Calculated properties

Task: estimate the r2SCAN result for cubic CaIn2S4 (Fd-3m, no. 227).
Answer: ΔHf -1.21 eV atom⁻¹

Task: estimate the HSE06 result for orthorhombic ordered In0.6Al0.4P0.6As0.4 (Imm2, no. 44).
Answer: ΔHf -0.46 eV atom⁻¹

Task: estimate the PBEsol result for orthorhombic W4SiC3 (Fmm2, no. 42).
Answer: ΔHf 0.12 eV atom⁻¹

Task: estimate the r²SCAN+SOC result for tetragonal CaLu2SbN (P4/mmm, no. 123).
Answer: ΔHf -1.11 eV atom⁻¹

Q: What does MACE-MPA-0 (machine-learned potential) give for YZrAl (P4/nmm)?
A: The ΔHf is -0.28 eV atom⁻¹.

Task: estimate the rSCAN result for trigonal TiSi3C4 (P3m1, no. 156).
Answer: ΔHf -0.27 eV atom⁻¹

Task: estimate the LDA result for orthorhombic ordered PbSe0.25Te0.75 (Cmmm, no. 65).
Answer: ΔHf -0.39 eV atom⁻¹

Q: What does PBEsol give for orthorhombic IrPt2Cu (Pmmm, no. 47)?
A: The ΔHf is 0.02 eV atom⁻¹.